Be2HgSe3 in Cc
functional: PET-OMAD-S+D3(BJ) (machine-learned potential)
volume: 19.4 Å^3/atom

A15 Mo3Ge in Pm-3n
functional: MACE-MPA-0 (machine-learned potential)
volume: 15.3 Å^3/atom